The C-Si pair (C_As–Si_B) in cubic BAs [F-43m] (charge 0, atom: As with 3 B at 2.05 to 2.08 Å and 1 Si at 2.33 Å, 2.3 Å from the defect) was studied in r2SCAN ΔSCF (remark: such values missed their lab check; one k-point can split like atoms by about 0.3 eV), where its binding-energy shift of the As 3d photoemission peak from its position in the defect-free material equals 0.13 eV, its initial-state As 3d binding-energy shift with respect to the pristine crystal equals 0.16 eV and its final-state contribution to the As 3d core-level shift relative to the perfect crystal equals -0.03 eV.